Relaxed structures from a DFT study of an O vacancy near the interface of amorphous SiO2 on β-Ga2O3(010)

They can include metastable forms and reference structures, such as a clean host or a free molecule. Learned potentials proposed many of the starting structures, and made any amorphous part.

A periodic cell (Ga64O175Si40, charge +1, net moment 1 μB), relaxed in r2SCAN:
279
Lattice="12.2476 0 0 -2.7362 11.2917 0 0 0 24.9266" pbc="T T T"
O 1.195 3.076 0.143
O 8.752 5.127 0.328
O 9.948 2.734 0.404
Ga 9.774 6.732 0.492
O 7.623 10.51 0.49
Ga 0.218 4.536 0.596
Ga 6.736 5.106 0.552
Ga 4.104 0.884 0.71
O 6.113 1.353 0.834
O 5.268 4.164 0.78
O 4.601 7.036 0.795
O 8.397 8.068 0.769
O 3.97 9.62 0.784
O 1.125 6.096 0.888
O 2.189 0.653 1.001
O 0.516 8.781 0.983
Ga 5.564 10.368 1.006
Ga -2.195 11.218 0.992
Ga 2.885 6.403 1.227
O -1.508 6.814 2.058
O -0.731 4.133 2.178
Ga 0.414 7.446 2.227
Ga 2.901 9.542 2.227
O -2.245 9.788 2.18
O -0.033 1.189 2.284
Ga 4.46 3.822 2.307
O 6.941 5.91 2.289
O 6.333 8.945 2.343
Ga 7.096 1.547 2.42
O 3.767 2.119 2.358
O 7.833 3.239 2.36
Ga 9.744 3.415 2.396
Ga 5.664 7.215 2.416
O 1.777 10.955 2.354
O 8.366 0.205 2.505
Ga 1.864 1.769 2.455
O 3.163 5.13 2.515
O 2.434 7.715 2.507
Ga 8.266 9.077 2.495
O 9.242 4.825 3.742
Ga 9.878 6.57 3.713
Ga -1.088 9.938 3.702
Ga 11.226 0.895 3.783
O 10.01 2.263 3.832
O 1.522 2.971 3.838
Ga 0.272 4.306 3.752
Ga 7.239 4.578 3.777
O 0.865 6.059 3.838
O 0.038 8.51 3.787
O 3.959 9.649 3.83
O 2.264 0.405 3.88
Ga 4.294 0.681 3.894
O 6.112 1.311 3.931
O 5.416 3.994 3.893
O 4.728 6.934 3.941
O 8.594 7.882 3.858
O 7.82 10.439 3.866
Ga 2.875 6.325 4.021
Ga 5.779 10.225 3.95
O -0.051 1.094 5.341
O 7.752 3.198 5.347
O -0.699 4.046 5.296
O -1.454 6.73 5.302
O -2.054 9.709 5.294
Ga 1.782 1.708 5.353
O 3.764 1.982 5.376
Ga 9.719 3.437 5.365
Ga 4.401 3.745 5.431
O 7.02 5.708 5.357
Ga 0.372 7.357 5.358
O 2.354 7.624 5.414
O 6.344 8.844 5.372
Ga 8.355 9.103 5.389
Ga 2.975 9.39 5.356
O 1.73 10.738 5.401
O 8.342 0.076 5.46
Ga 7.129 1.451 5.452
O 3.151 5.101 5.465
Ga 5.78 7.055 5.458
O 9.961 2.189 6.82
O 1.553 2.877 6.838
Ga 0.326 4.235 6.813
O 9.227 4.718 6.824
Ga 9.776 6.494 6.828
O 8.569 7.877 6.833
Ga -1.053 9.867 6.846
O 2.29 0.354 6.892
Ga 4.265 0.605 6.939
Ga 11.201 0.853 6.866
O 6.082 1.19 6.941
Ga 7.225 4.487 6.875
O 0.906 5.99 6.899
O 0.133 8.477 6.909
O 3.956 9.55 6.912
Ga 5.806 10.122 6.919
O 7.838 10.391 6.881
O 5.379 3.908 6.988
Ga 2.923 6.25 7.001
O 4.784 6.843 6.984
Ga 1.791 1.673 8.306
O 7.736 3.073 8.339
Ga 9.742 3.316 8.332
O -0.676 3.939 8.317
Ga 8.336 9.066 8.342
O 8.312 0.033 8.428
O -0.014 0.982 8.387
O 7.104 5.663 8.403
O -1.486 6.625 8.382
Ga 0.36 7.227 8.438
O 2.355 7.566 8.435
O 6.326 8.809 8.399
Ga 2.948 9.334 8.448
O -2.06 9.619 8.376
Ga 7.048 1.358 8.497
O 3.767 1.962 8.479
O 3.157 5.06 8.504
Ga 5.833 6.992 8.525
O 1.717 10.703 8.493
Ga 4.454 3.75 8.629
O 10.081 2.07 9.834
O 1.45 2.757 9.823
O 9.327 4.547 9.771
O 8.512 7.782 9.753
Ga 11.27 0.726 9.939
Ga 0.275 4.161 9.853
Ga 7.367 4.344 9.897
O 0.893 5.879 9.949
Ga 9.723 6.376 9.878
Ga -1.078 9.69 9.931
Ga 5.795 10.123 9.866
O 7.817 10.339 9.881
O 2.264 0.177 9.97
Ga 4.205 0.632 10.007
O 6.02 1.176 10.027
Ga 2.909 6.281 10.001
O 4.809 6.883 10.033
O -0.06 8.212 10.025
O 3.941 9.592 9.971
O 5.519 4.101 10.109
Ga 1.768 1.622 11.274
O 7.857 3.07 11.251
Ga 9.729 3.154 11.314
O 2.372 7.544 11.337
Ga 8.131 8.744 11.293
O 3.613 1.855 11.417
O -0.65 3.786 11.441
O 3.519 5.114 11.429
O 7.283 5.706 11.406
Ga 5.352 5.766 11.417
O 9.915 9.566 11.381
O 8.169 0.098 11.505
O 6.3 9.121 11.504
O 0.053 0.812 11.6
Ga 6.986 1.524 11.581
Ga 3.063 9.195 11.569
O 9.908 6.204 11.682
Ga 0.571 7.132 11.654
O 1.615 10.392 11.779
Ga 3.467 3.507 12.158
O 1.657 3.15 12.549
Si 8.476 6.254 12.474
Si -2.247 10.752 12.483
Si 5.56 10.136 12.583
O -0.025 8.496 12.729
Si 0.301 4.105 12.787
O 0.585 5.658 12.789
O 8.162 7.778 12.838
O 9.816 2.268 12.911
O -0.703 11.071 12.856
O 5.927 1.488 13.034
O 4.144 9.534 12.983
Si 0.552 9.955 12.967
O 5.246 6.234 13.218
O 4.613 3.738 13.708
O 9.056 10.414 13.705
O 8.622 5.31 13.777
O 6.442 10.585 13.84
O -0.377 3.421 14.087
Si 5.769 2.546 14.191
Si 10.535 2.516 14.313
Si 4.591 5.357 14.355
O 7.121 3.328 14.481
O 1.074 10.032 14.502
Si 7.804 10.826 14.658
O 3.041 5.606 14.777
O 10.796 1.08 15.046
Si 8.337 4.266 14.961
O 9.605 3.361 15.338
O 5.138 1.932 15.537
O 1.335 7.553 15.617
O 5.463 5.276 15.715
Si 1.271 9.177 15.856
O 7.74 9.866 15.952
Si 2.4 6.398 16.051
O 7.965 4.997 16.352
O 6.921 7.366 16.472
O 2.673 9.633 16.522
O 5.209 9.35 16.611
Si 4.226 2.676 16.661
Si 6.626 5.812 16.717
O 3.662 7.186 16.723
Si 6.748 8.926 16.808
O 0.145 9.531 16.971
O 3.124 1.579 17.129
O 1.762 5.31 17.111
Si 3.837 8.739 17.174
O 5.178 3.089 17.924
O 10.44 1.983 18.057
O 0.781 1.953 18.343
O 7.801 2.237 18.338
O 6.246 5.472 18.264
O 7.023 9.105 18.38
Si 2.319 1.451 18.517
Si 1.21 5.55 18.636
Si -0.023 9.729 18.569
O 8.856 10.972 18.601
O -0.399 5.394 18.719
Si 11.681 1.268 18.838
Si 9.273 2.743 18.807
O 3.724 8.724 18.8
O 1.611 7.082 18.89
Si 5.558 4.223 19.022
O -1.171 8.7 19.03
O -0.507 11.213 18.95
O 9.584 4.24 19.212
O 1.33 9.539 19.447
Si 7.873 9.954 19.413
O 3.035 2.347 19.63
Si 2.369 8.307 19.599
O 1.752 4.594 19.832
O 4.274 4.705 19.849
Si 10.684 5.284 19.826
Si 7.189 2.036 19.867
O 9.879 6.649 20.043
O 6.49 3.453 20.148
Si 10.153 8.219 20.245
O 8.724 8.946 20.304
O 6.451 0.751 20.427
O 11.349 1.535 20.426
O 8.848 2.041 20.416
Si 3.043 3.78 20.38
O 6.916 10.834 20.395
Si 9.992 0.95 21.118
O 2.649 7.849 21.107
O -0.953 4.855 21.265
O -1.401 8.583 21.65
O 4.222 0.949 21.829
Si 5.713 0.37 21.879
O 3.214 3.432 21.948
O 3.219 10.099 22.146
Si 2.853 8.566 22.539
O 9.887 0.938 22.664
Si 11.141 4.235 22.744
Si 3.423 2.011 22.805
O -0.211 2.896 22.811
O 9.546 3.865 22.899
O 6.548 1.222 22.959
O 1.907 1.428 22.972
O 4.081 7.727 23.232
Si -1.885 8.713 23.177
O 8.815 9.316 23.337
O 1.513 8.432 23.428
Si 0.755 2.103 23.844
O 10.308 7.259 23.818
O -0.869 9.703 23.946
O -0.823 5.026 24.12
O 6.377 6.252 24.051
O 4.079 2.19 24.232
Si 5.297 7.415 24.23
O 6.225 8.799 24.271
O -0.185 0.861 24.443
Si 7.017 1.573 24.433
O 7.514 3.139 24.351
Si 9.018 3.74 24.41
O 1.537 10.78 24.45
Ga 10.174 0.968 24.456
Si 0.7 9.436 24.469
Si 7.802 9.095 24.56
O 8.328 0.629 24.767

A periodic cell (Ga64O175Si40), relaxed in r2SCAN:
279
Lattice="12.2476 0 0 -2.7362 11.2917 0 0 0 24.9266" pbc="T T T"
O 1.206 3.074 0.191
O 8.747 5.138 0.327
O 9.945 2.75 0.42
Ga 9.796 6.733 0.452
O 7.632 10.518 0.507
Ga 0.222 4.539 0.617
Ga 6.739 5.123 0.551
Ga 4.103 0.887 0.7
O 6.115 1.353 0.83
O 5.274 4.175 0.778
O 4.603 7.045 0.798
O 8.411 8.075 0.758
O 3.969 9.625 0.789
O 1.13 6.101 0.889
O 2.19 0.649 1.006
O 0.492 8.773 0.959
Ga 5.564 10.371 1.008
Ga -2.196 11.217 1.001
Ga 2.888 6.412 1.224
O -1.508 6.816 2.037
O -0.731 4.137 2.192
Ga 0.411 7.453 2.218
Ga 2.902 9.55 2.232
O -2.244 9.789 2.186
O -0.032 1.192 2.289
Ga 4.461 3.827 2.301
O 6.941 5.917 2.292
O 6.334 8.947 2.342
Ga 7.092 1.549 2.418
Ga 1.864 1.782 2.447
O 3.767 2.125 2.352
O 7.828 3.241 2.363
Ga 9.74 3.42 2.398
Ga 5.664 7.219 2.418
O 1.772 10.956 2.357
O 8.363 0.207 2.509
O 3.166 5.137 2.511
O 2.429 7.724 2.502
Ga 8.268 9.078 2.49
O 9.24 4.83 3.737
Ga 9.878 6.573 3.696
Ga -1.087 9.944 3.705
Ga 11.225 0.898 3.786
O 10.007 2.266 3.833
O 1.524 2.975 3.839
Ga 0.274 4.309 3.761
Ga 7.237 4.579 3.777
O 0.865 6.062 3.836
O 0.035 8.512 3.78
O 3.958 9.652 3.834
O 2.264 0.411 3.879
Ga 4.291 0.684 3.897
O 6.11 1.312 3.933
O 5.413 3.997 3.89
O 4.724 6.94 3.94
O 8.594 7.884 3.854
O 7.819 10.442 3.865
Ga 2.872 6.329 4.019
Ga 5.779 10.229 3.954
O -0.051 1.097 5.341
O 7.748 3.2 5.344
O -0.7 4.046 5.3
O -1.458 6.732 5.29
O -2.055 9.712 5.294
Ga 1.784 1.709 5.354
O 3.763 1.985 5.374
Ga 9.717 3.44 5.367
Ga 4.398 3.748 5.429
O 7.017 5.71 5.354
Ga 0.368 7.356 5.355
O 2.351 7.629 5.409
O 6.342 8.846 5.369
Ga 8.353 9.106 5.387
Ga 2.972 9.394 5.36
O 1.729 10.743 5.405
O 8.338 0.079 5.463
Ga 7.124 1.454 5.457
O 3.147 5.105 5.46
Ga 5.778 7.057 5.458
O 9.96 2.191 6.818
O 1.552 2.874 6.839
Ga 0.328 4.234 6.816
O 9.225 4.721 6.816
Ga 9.773 6.497 6.82
O 8.568 7.882 6.83
Ga -1.056 9.869 6.848
O 2.291 0.353 6.891
Ga 11.2 0.855 6.865
O 6.081 1.193 6.948
Ga 7.221 4.488 6.876
O 0.901 5.992 6.89
O 0.129 8.478 6.903
O 3.954 9.552 6.914
Ga 5.802 10.126 6.925
O 7.834 10.394 6.877
Ga 4.265 0.606 6.954
O 5.375 3.911 6.986
Ga 2.92 6.252 7
O 4.78 6.846 6.981
Ga 1.793 1.668 8.313
O 7.737 3.076 8.332
Ga 9.741 3.317 8.332
O -0.679 3.942 8.315
Ga 8.33 9.07 8.344
O 8.305 0.039 8.43
O -0.014 0.98 8.382
O 7.109 5.674 8.394
O -1.491 6.629 8.374
Ga 0.356 7.227 8.435
O 2.35 7.566 8.428
O 6.322 8.812 8.396
O -2.064 9.62 8.375
Ga 7.04 1.365 8.512
O 3.765 1.96 8.48
O 3.147 5.055 8.49
Ga 5.829 6.994 8.525
Ga 2.946 9.332 8.453
O 1.717 10.703 8.502
Ga 4.445 3.748 8.63
O 10.085 2.073 9.829
O 1.436 2.755 9.82
O 9.33 4.552 9.762
O 8.509 7.787 9.752
Ga 11.272 0.729 9.938
Ga 0.269 4.162 9.855
Ga 7.375 4.352 9.896
O 0.885 5.881 9.937
Ga 9.72 6.38 9.876
Ga -1.084 9.695 9.934
Ga 5.794 10.136 9.873
O 7.812 10.345 9.87
O 2.257 0.181 9.966
Ga 4.205 0.621 10.039
O 6.017 1.179 10.041
Ga 2.9 6.266 10.001
O 4.799 6.871 10.023
O -0.067 8.214 10.018
O 3.943 9.588 9.972
O 5.53 4.102 10.09
O 7.864 3.066 11.237
Ga 1.764 1.635 11.281
Ga 9.73 3.147 11.319
O 2.367 7.543 11.329
Ga 8.126 8.735 11.301
O 3.604 1.861 11.422
O -0.657 3.791 11.44
O 3.5 5.066 11.382
Ga 5.334 5.736 11.403
O 7.284 5.704 11.394
O 9.904 9.57 11.379
O 8.161 0.107 11.506
O 6.302 9.134 11.505
O 0.047 0.816 11.596
Ga 6.973 1.539 11.608
Ga 3.065 9.19 11.57
O 9.904 6.209 11.678
Ga 0.566 7.139 11.653
O 1.613 10.397 11.761
Ga 3.469 3.503 12.219
Si 8.469 6.242 12.474
Si -2.254 10.757 12.482
O 1.644 3.152 12.553
Si 5.558 10.147 12.586
O -0.034 8.513 12.709
Si 0.293 4.111 12.79
O 0.575 5.665 12.78
O 8.154 7.767 12.841
O -0.709 11.08 12.842
O 9.82 2.255 12.907
O 4.142 9.539 12.98
Si 0.55 9.969 12.96
O 5.92 1.497 13.052
O 5.206 6.238 13.168
O 4.64 3.757 13.708
O 9.053 10.413 13.705
O 8.624 5.297 13.772
O 6.444 10.593 13.838
O -0.393 3.436 14.085
Si 5.752 2.524 14.252
Si 10.529 2.519 14.315
Si 4.599 5.376 14.357
O 7.113 3.33 14.485
O 1.07 10.042 14.488
O 3.04 5.649 14.725
Si 7.803 10.831 14.664
O 10.805 1.083 15.042
Si 8.323 4.263 14.97
O 9.596 3.353 15.335
O 5.136 1.911 15.572
O 5.551 5.468 15.647
O 1.325 7.559 15.564
Si 1.264 9.175 15.839
Si 2.365 6.379 16.015
O 7.734 9.878 15.958
O 7.991 5.006 16.362
O 5.191 9.241 16.498
O 2.67 9.615 16.502
Si 4.134 2.791 16.641
O 3.605 7.144 16.743
O 7.067 7.398 16.67
Si 6.668 5.842 16.751
Si 6.735 8.956 16.836
O 1.656 5.324 17.048
O 0.136 9.507 16.957
Si 3.822 8.699 17.14
O 3.219 1.467 17.169
O 5.233 2.952 17.975
O 10.484 1.973 18.069
O 0.827 1.924 18.342
O 7.846 2.215 18.311
O 6.226 5.43 18.254
O 6.846 9.344 18.39
Si 2.372 1.393 18.506
Si 1.213 5.518 18.605
Si -0.034 9.698 18.557
O -0.397 5.388 18.734
O 8.878 10.973 18.677
Si 9.303 2.717 18.816
O 3.733 8.72 18.771
Si 11.728 1.276 18.867
O 1.649 7.032 18.901
Si 5.558 4.148 18.99
O -1.18 8.645 18.995
O -0.535 11.159 18.98
O 9.614 4.208 19.248
O 1.321 9.491 19.429
Si 7.843 9.979 19.441
Si 2.386 8.283 19.574
O 3.026 2.27 19.682
Si 7.179 2.03 19.817
O 1.762 4.54 19.78
O 4.29 4.647 19.847
Si 10.707 5.259 19.849
O 6.543 3.459 20.148
O 9.89 6.609 20.088
Si 10.12 8.191 20.198
O 8.646 8.822 20.18
O 6.456 0.747 20.413
O 8.856 2.01 20.402
Si 3.05 3.732 20.354
O 11.371 1.575 20.451
O 6.99 10.822 20.538
O 2.682 7.856 21.093
Si 10.017 0.992 21.152
O -0.909 4.857 21.292
O -1.474 8.653 21.6
O 4.231 0.946 21.843
Si 5.725 0.379 21.863
O 3.201 3.43 21.946
O 3.227 10.109 22.148
Si 2.858 8.575 22.523
O 9.894 1.051 22.699
Si 3.427 2.019 22.799
Si 11.155 4.26 22.771
O -0.188 2.93 22.866
O 9.559 3.898 22.912
O 6.561 1.219 22.956
O 1.914 1.428 22.999
Si -1.911 8.737 23.139
O 4.08 7.741 23.239
O 8.795 9.349 23.33
O 1.511 8.437 23.406
O 10.274 7.272 23.761
Si 0.773 2.11 23.876
O -0.875 9.7 23.917
O 6.381 6.274 24.055
O 4.082 2.196 24.232
O -0.831 5.056 24.158
Si 5.295 7.431 24.233
O 6.221 8.818 24.287
Si 7.021 1.572 24.428
O 7.519 3.138 24.35
Si 9.017 3.748 24.412
Si 0.691 9.433 24.448
O -0.179 0.87 24.461
Ga 10.181 0.985 24.48
O 1.531 10.774 24.453
Si 7.802 9.108 24.564
O 8.333 0.631 24.777

A periodic cell (Ga64O175Si40, charge +2), relaxed in r2SCAN:
279
Lattice="12.2476 0 0 -2.7362 11.2917 0 0 0 24.9266" pbc="T T T"
O 1.185 3.074 0.13
O 8.731 5.111 0.312
O 9.933 2.716 0.399
Ga 6.726 5.11 0.535
Ga 9.765 6.71 0.478
O 7.628 10.499 0.487
Ga 0.202 4.522 0.604
Ga 4.087 0.859 0.709
O 5.261 4.156 0.736
O 6.098 1.336 0.826
O 4.585 7.023 0.779
O 8.389 8.05 0.758
O 3.948 9.6 0.772
O 1.107 6.085 0.882
O 2.168 0.638 0.989
O 0.516 8.768 0.976
Ga 5.545 10.342 0.995
Ga -2.22 11.206 0.989
Ga 2.869 6.389 1.216
O -1.521 6.793 2.049
O -0.743 4.111 2.183
Ga 0.397 7.429 2.218
Ga 2.886 9.521 2.22
O -2.256 9.768 2.171
O -0.051 1.173 2.284
O 3.752 2.102 2.338
Ga 4.45 3.803 2.258
O 6.928 5.897 2.277
O 6.322 8.927 2.331
O 1.762 10.934 2.343
Ga 7.086 1.529 2.41
O 7.826 3.22 2.352
Ga 9.734 3.392 2.401
Ga 5.648 7.199 2.402
O 8.356 0.186 2.488
Ga 1.849 1.747 2.453
O 3.155 5.109 2.495
O 2.421 7.693 2.506
Ga 8.259 9.052 2.49
O 9.23 4.806 3.743
Ga 9.871 6.548 3.713
Ga -1.101 9.913 3.693
Ga 11.212 0.872 3.787
O 9.997 2.242 3.838
O 1.508 2.946 3.84
O 5.412 3.973 3.844
Ga 0.257 4.281 3.76
Ga 7.232 4.563 3.764
O 0.856 6.033 3.839
O 0.022 8.482 3.782
O 3.955 9.629 3.818
O 2.247 0.379 3.871
Ga 4.279 0.655 3.884
O 6.1 1.288 3.919
O 4.716 6.916 3.929
O 8.583 7.856 3.856
Ga 5.777 10.209 3.933
O 7.812 10.414 3.859
Ga 2.861 6.302 4.007
O 7.743 3.175 5.345
O -0.716 4.026 5.304
O -1.463 6.702 5.308
Ga 2.977 9.365 5.345
O -2.065 9.674 5.287
O 8.35 0.063 5.441
O -0.073 1.071 5.35
Ga 7.122 1.427 5.435
Ga 1.762 1.678 5.352
O 3.747 1.952 5.35
Ga 9.705 3.415 5.372
Ga 4.381 3.715 5.357
O 7.004 5.682 5.358
Ga 5.772 7.035 5.439
Ga 0.364 7.327 5.353
O 2.348 7.601 5.413
O 6.346 8.822 5.369
Ga 8.35 9.071 5.389
O 1.718 10.702 5.386
O 3.144 5.08 5.451
O 9.941 2.18 6.84
O 1.539 2.837 6.845
Ga 0.314 4.197 6.82
O 9.196 4.708 6.842
Ga 9.79 6.472 6.848
Ga -1.066 9.829 6.837
O 2.267 0.312 6.874
Ga 4.25 0.565 6.918
Ga 11.184 0.844 6.882
O 6.075 1.148 6.92
O 5.367 3.869 6.91
Ga 7.21 4.452 6.871
O 0.905 5.956 6.91
O 8.569 7.847 6.852
O 0.118 8.438 6.91
O 3.971 9.535 6.896
Ga 5.82 10.114 6.898
O 7.847 10.37 6.885
Ga 2.912 6.238 6.984
O 4.776 6.84 6.968
Ga 1.773 1.599 8.315
Ga 9.705 3.313 8.348
O -0.7 3.937 8.328
Ga 8.355 9.054 8.346
O 8.34 0.028 8.403
O -0.05 0.976 8.418
O 3.762 1.89 8.408
O 7.686 3.062 8.355
O -1.49 6.604 8.42
Ga 0.365 7.209 8.445
O 2.366 7.553 8.427
O 6.354 8.808 8.399
Ga 2.962 9.316 8.427
O -2.055 9.611 8.387
Ga 7.047 1.328 8.465
Ga 4.398 3.667 8.478
O 3.206 5.067 8.505
O 6.976 5.587 8.455
Ga 5.818 7.009 8.496
O 1.704 10.655 8.474
O 1.519 2.788 9.757
Ga 0.316 4.163 9.825
O 9.235 4.563 9.752
O 8.523 7.782 9.788
Ga 5.809 10.119 9.845
O 10.038 2.101 9.88
Ga 7.231 4.342 9.933
O 0.953 5.88 9.943
Ga 9.706 6.358 9.915
O 3.951 9.616 9.949
Ga -1.053 9.715 9.934
O 7.815 10.351 9.942
O 2.274 0.204 9.97
Ga 4.212 0.583 9.98
Ga 11.254 0.773 9.991
O 6.058 1.085 10.013
Ga 2.939 6.292 9.999
O 4.804 6.999 10.01
O -0.065 8.204 10.031
O 5.375 3.809 10.065
Ga 1.84 1.812 11.322
O 7.806 3.137 11.287
Ga 9.724 3.3 11.304
O 2.401 7.583 11.333
Ga 8.163 8.806 11.298
O 3.71 1.863 11.356
O -0.622 3.835 11.401
O -2.306 9.624 11.391
O 8.249 0.083 11.473
Ga 7.067 1.5 11.514
O 3.694 5.307 11.531
O 7.092 5.765 11.477
O 6.269 9.045 11.515
Ga 3.048 9.256 11.535
O 0.114 0.893 11.594
Ga 4.162 3.59 11.559
O 9.768 6.029 11.73
Ga 5.312 6.383 11.657
Ga 0.604 7.158 11.655
O 1.603 10.426 11.761
O 1.775 3.316 12.409
Si 8.359 6.254 12.512
Si -2.21 10.835 12.473
Si 5.57 10.127 12.566
Si 0.401 4.135 12.725
O -0.031 8.524 12.709
O 0.547 5.717 12.799
O 8.174 7.807 12.829
O 9.784 2.428 12.916
O -0.673 11.11 12.9
O 6.027 1.548 12.995
O 4.126 9.592 12.955
Si 0.553 9.975 12.959
O 4.968 3.936 13.504
O 5.168 6.62 13.459
O 9.062 10.493 13.68
O 8.36 5.34 13.846
O 6.446 10.588 13.819
O -0.25 3.381 14.017
Si 5.909 2.668 14.085
Si 10.602 2.603 14.275
Si 4.658 5.411 14.35
O 1.128 9.991 14.484
Si 7.803 10.881 14.63
O 7.272 3.146 14.736
O 3.11 5.412 14.857
O 10.75 1.144 15.011
Si 8.396 4.276 15.043
O 4.974 2.108 15.336
O 9.784 3.542 15.327
O 1.397 7.459 15.56
O 5.537 5.217 15.717
Si 1.3 9.081 15.803
O 7.739 9.914 15.926
Si 2.442 6.309 16.05
O 8.023 4.993 16.447
O 6.955 7.377 16.441
O 2.677 9.564 16.509
O 5.212 9.32 16.592
Si 4.401 2.471 16.723
Si 6.675 5.829 16.72
O 3.699 7.123 16.706
Si 6.767 8.944 16.772
O 0.152 9.408 16.907
O 2.993 1.867 17.02
O 1.804 5.245 17.139
Si 3.855 8.681 17.16
O 5.19 3.206 17.839
O 10.397 1.981 18.06
O 6.258 5.523 18.275
O 7.04 9.126 18.344
O 0.741 1.994 18.37
O 7.763 2.25 18.358
Si 2.275 1.529 18.476
Si -0.005 9.714 18.487
Si 1.201 5.523 18.641
O 8.875 10.989 18.617
O -0.403 5.347 18.709
O -0.388 11.266 18.707
Si 9.243 2.757 18.818
O 3.723 8.671 18.784
Si 11.64 1.284 18.851
O 1.585 7.063 18.868
O -1.209 8.801 19.022
Si 5.578 4.3 19.05
O 9.558 4.249 19.229
O 1.329 9.53 19.391
Si 7.869 9.963 19.402
O 3.082 2.37 19.561
Si 2.355 8.286 19.578
O 1.741 4.577 19.85
O 4.254 4.729 19.818
Si 10.677 5.291 19.823
Si 7.179 2.034 19.901
O 9.902 6.679 19.979
O 6.447 3.45 20.141
Si 10.145 8.247 20.231
O 8.702 8.948 20.3
O 6.415 0.754 20.42
O 11.318 1.561 20.432
O 8.821 2.051 20.432
Si 3.045 3.783 20.379
O 6.901 10.852 20.366
Si 9.973 0.949 21.128
O 2.617 7.832 21.088
O -0.977 4.882 21.272
O -1.412 8.583 21.639
O 4.192 0.924 21.813
Si 5.684 0.347 21.882
O 3.233 3.408 21.925
O 3.2 10.077 22.115
Si 2.836 8.546 22.526
O 9.872 0.921 22.668
Si 11.122 4.24 22.748
Si 3.408 1.986 22.803
O -0.22 2.906 22.796
O 1.883 1.432 22.946
O 9.532 3.852 22.89
O 6.525 1.201 22.951
O 4.075 7.718 23.206
Si -1.899 8.699 23.171
O 8.8 9.302 23.325
O 1.5 8.415 23.416
Si 0.736 2.103 23.836
O 10.29 7.241 23.799
O -0.881 9.684 23.939
O 6.37 6.257 24.032
O -0.853 5.015 24.135
O 4.062 2.168 24.225
Si 5.283 7.413 24.219
O 7.505 3.109 24.33
O 6.209 8.801 24.274
O -0.199 0.86 24.433
Si 7.004 1.549 24.427
Si 9.003 3.72 24.403
O 1.522 10.768 24.429
Ga 10.16 0.952 24.467
Si 0.688 9.42 24.46
Si 7.794 9.083 24.555
O 8.312 0.6 24.753
